Simulation summary

B3LYP-D4/C-PCM run on third transition state in the aqueous cleavage of the Si-O bond of Si(OH)3-OGa(OH)2(H2O) (a cluster model of a silicate of Ga) by HF2⁻, 3 further explicit waters, etchant at 1 mol/L, associative path; at this point: Si-O breaks finished: Si-O distance (bond to the leaving group) = 2.213 Å, magnitude of the imaginary frequency = 143 cm-1
B3LYP-D4/C-PCM run on fourth transition state in the aqueous cleavage of the Si-O bond of SiF3-OSi(OH)3 (a cluster model of SiO2) by HF with acetic acid, 3 further explicit waters, etchant at 1 mol/L, its parts already together, associative path; at this point: Si-O breaks finished: Si-O distance (bond to the leaving group) = 3.124 Å, magnitude of the imaginary frequency = 42 cm-1
B3LYP-D4/C-PCM run on the third transition state in the aqueous cleavage of the Si-O bond of Si(OH)2F-OSi(OH)3 (a cluster model of SiO2) by water (helped by NH4⁺), 3 further explicit waters, etchant at 1 mol/L, associative path; at this point: H transfer finished: Si-O distance (bond to the leaving group) = 1.880 Å, magnitude of the imaginary frequency = 564 cm-1
B3LYP-D4/C-PCM run on second intermediate in the aqueous cleavage of the Si-O bond of Si(OSi(OH)3)F2-OSi(OH)3 (a cluster model of SiO2) by water, 3 further explicit waters, in pure water, associative path; at this point: adduct finished: Si-O distance (bond to the leaving group) = 1.674 Å
B3LYP-D4/C-PCM run on intermediate in the aqueous cleavage of the Si-O bond of Si(OSi(OH)3)2(OH)-OSi(OH)3 (a cluster model of SiO2) by HF2⁻, 3 further explicit waters, etchant at 1 mol/L, associative path; at this point: adduct finished: Si-O distance (bond to the leaving group) = 1.680 Å, Si-F distance (new bond) = 1.770 Å, angle between the new bond and the bond to the leaving group = 88 degrees
B3LYP-D4/C-PCM run on aqueous Si(OSiH3)3-OSiH3, before any attack on the bond shown by the dash finished: Si-O distance (bond to the leaving group) = 1.620 Å
B3LYP-D4/C-PCM run on the second transition state in the aqueous cleavage of the Si-O bond of Si(OH)3-OTi(OH)3 (a cluster model of a silicate of Ti) by acid hydrolysis with H3O⁺, 3 further explicit waters, etchant at 1 mol/L, associative path; at this point: H transfer finished: Si-O distance (bond to the leaving group) = 1.774 Å, magnitude of the imaginary frequency = 307 cm-1
B3LYP-D4/C-PCM run on the first transition state in the aqueous cleavage of the Si-O bond of Si(OH)2-O in the ring Si(OH)2O(Si(OH)2O) (a cluster model of strained SiO2) by HF, 3 further explicit waters, etchant at 1 mol/L, associative path; at this point: Si-F forms and H transfer finished: Si-O distance (bond to the leaving group) = 1.697 Å, magnitude of the imaginary frequency = 157 cm-1, Si-F distance (forming bond) = 2.347 Å, angle between the forming bond and the bond to the leaving group = 171 degrees
B3LYP-D4/C-PCM run on first transition state in the aqueous cleavage of the Si-O bond of Si(OH)2-O in the ring Si(OH)2O(SiH2O)2 (a cluster model of strained SiO2) by H3PO4, 3 further explicit waters, etchant at 1 mol/L, associative path; at this point: Si-O forms finished: Si-O distance (bond to the leaving group) = 1.674 Å, magnitude of the imaginary frequency = 121 cm-1, Si-O distance (forming bond) = 2.310 Å, angle between the forming bond and the bond to the leaving group = 179 degrees
B3LYP-D4/C-PCM run on the first transition state in the aqueous cleavage of the Si-O bond of Si(OSiH3)2Cl-OSiH3 (a cluster model of SiO2) by HF2⁻, 3 further explicit waters, etchant at 1 mol/L, associative path; at this point: Si-F forms finished: Si-O distance (bond to the leaving group) = 1.617 Å, magnitude of the imaginary frequency = 109 cm-1, Si-F distance (forming bond) = 2.360 Å, angle between the forming bond and the bond to the leaving group = 81 degrees
B3LYP-D4/C-PCM run on first intermediate in the aqueous cleavage of the Si-O bond of SiF3-OGe(OH)3 (a cluster model of SiGe's oxide) by water (helped by H3PO4), 3 further explicit waters, etchant at 1 mol/L, associative path; at this point: adduct finished: Si-O distance (bond to the leaving group) = 1.655 Å
B3LYP-D4/C-PCM run on first transition state in the aqueous cleavage of the Si-O bond of Si(OPO(OH)2)(OSiH3)2-OSiH3 (a cluster model of SiO2) by water (helped by H3PO4), 3 further explicit waters, etchant at 1 mol/L, associative path; at this point: Si-O forms finished: Si-O distance (bond to the leaving group) = 1.619 Å, magnitude of the imaginary frequency = 80 cm-1, Si-O distance (forming bond) = 2.205 Å, angle between the forming bond and the bond to the leaving group = 82 degrees
B3LYP-D4/C-PCM run on first transition state in the aqueous cleavage of the Si-O bond of Si(OH)3-OPO(OH)2 (a cluster model of phosphosilicate glass) by F⁻, 3 further explicit waters, etchant at 1 mol/L, associative path; at this point: Si-F forms and H transfer finished: Si-O distance (bond to the leaving group) = 1.668 Å, magnitude of the imaginary frequency = 189 cm-1, Si-F distance (forming bond) = 2.190 Å, angle between the forming bond and the bond to the leaving group = 84 degrees
B3LYP-D4/C-PCM run on first transition state in the aqueous cleavage of the Si-O bond of Si(OSiH3)(OH)F-OSiH3 (a cluster model of SiO2) by acid hydrolysis with H3O⁺, 3 further explicit waters, etchant at 1 mol/L, associative path; at this point: Si-O forms finished: Si-O distance (bond to the leaving group) = 1.623 Å, magnitude of the imaginary frequency = 117 cm-1, Si-O distance (forming bond) = 2.264 Å, angle between the forming bond and the bond to the leaving group = 81 degrees
B3LYP-D4/C-PCM run on intermediate minimum on the reaction profile for Si–O scission by OH⁻ in the water-solvated SiO₂ model cluster Si(OH)₃-OSi(OH)₃, 3 further explicit waters, etchant at 1 mol/L, associative path; at this point: adduct finished: Si-O distance (bond to the leaving group) = 1.710 Å
B3LYP-D4/C-PCM run on second intermediate in the aqueous cleavage of the Si-O bond of Si(OSiH3)3-OH (a cluster model of SiO2) by HF with H3O⁺, 3 further explicit waters, etchant at 1 mol/L, its parts already together, associative path; at this point: adduct finished: Si-O distance (bond to the leaving group) = 1.860 Å, Si-F distance (new bond) = 1.720 Å, angle between the new bond and the bond to the leaving group = 179 degrees
B3LYP-D4/C-PCM run on aqueous Si(OSi(OH)3)2F-OSi(OH)3, before the bond indicated by the dash is attacked finished: Si-O distance (bond to the leaving group) = 1.612 Å
B3LYP-D4/C-PCM run on third intermediate in the aqueous cleavage of the Si-O bond of Si(OSiH3)F2-OSiH3 (a cluster model of SiO2) by HF, 6 further explicit waters, etchant at 1 mol/L, associative path; at this point: adduct finished: Si-O distance (bond to the leaving group) = 1.903 Å
B3LYP-D4/C-PCM run on first transition state (TS1) for H₂F₃⁻ attack on Si(OH)₃-OSi(OH)₃ (a cluster representing SiO₂) leading to Si–O bond rupture in water, 3 further explicit waters, etchant at 1 mol/L, associative path; at this point: Si-F forms finished: Si-O distance (bond to the leaving group) = 1.654 Å, magnitude of the imaginary frequency = 136 cm-1, Si-F distance (forming bond) = 2.168 Å, angle between the forming bond and the bond to the leaving group = 178 degrees
B3LYP-D4/C-PCM run on third intermediate in the aqueous cleavage of the Si-O bond of SiF3-OSi(OH)3 (a cluster model of SiO2) by F⁻ with NH4⁺, 3 further explicit waters, etchant at 1 mol/L, its parts already together, associative path; at this point: adduct finished: Si-O distance (bond to the leaving group) = 1.819 Å
ωB97X-D3(BJ) run on transition state (TS) of the reaction Si(CH₃)₃(OCH₃)(g) + SiH(OSiH₃)₃(g) → Si(CH₃)₃(Si(OSiH₃)₃)(g) + CH₃OH(g), singlet path; second reactant: a molecular model of a hydride; surface modeled: silica finished: Si-O distance (breaking bond) = 1.91 Å, Si-O Mayer bond order (breaking bond) = 0.58, H-Si distance (breaking bond) = 2.16 Å, H-Si Mayer bond order (breaking bond) = 0.18, Si-Si distance (forming bond) = 2.76 Å, Si-Si Mayer bond order (forming bond) = 0.59
B3LYP-D4/C-PCM run on second transition state in the aqueous cleavage of the Si-O bond of Si(OSi(OH)3)(OH)2-OSi(OH)3 (a cluster model of SiO2) by OH⁻, 3 further explicit waters, etchant at 1 mol/L, associative path; at this point: Si-O breaks finished: Si-O distance (bond to the leaving group) = 2.271 Å, magnitude of the imaginary frequency = 181 cm-1
B3LYP-D4/C-PCM run on second intermediate of Si-O bond breaking in the aqueous etching of SiO₂ by NH₃ (modeled with the SiF₃-OSi(OH)₃ cluster), 3 further explicit waters, etchant at 1 mol/L, associative path; at this point: adduct finished: Si-O distance (bond to the leaving group) = 1.707 Å, Si-N distance (new bond) = 1.958 Å, angle between the new bond and the bond to the leaving group = 179 degrees
B3LYP-D4/C-PCM run on the first transition state in the aqueous cleavage of the Si-O bond of Si(OSiH3)(CH3)2-OSiH3 (a cluster model of a low-k organosilicate) by HF, 3 further explicit waters, etchant at 1 mol/L, associative path; at this point: Si-F forms and 2 H transfers finished: Si-O distance (bond to the leaving group) = 1.711 Å, magnitude of the imaginary frequency = 522 cm-1, Si-F distance (forming bond) = 1.889 Å, angle between the forming bond and the bond to the leaving group = 84 degrees